crystal  case  method  remark  co-adsorption energy of both molecules before reaction (negative if bound) [eV]
(0001)-oriented β-Si3N4 covered by NH2 and NH species at respective areal densities of 6.0 and 6.0 per nm²  etch step (*N)2(*NH)SiH + HF(g) + H2O(g) → (*N)2(*NH)SiF + H2(g) + H2O(g) (HF replacing H, with H2O as the proton's relay), lateral cell size: 1.50 nm²  r²SCAN+rVV10  not checked against measurements  -1.44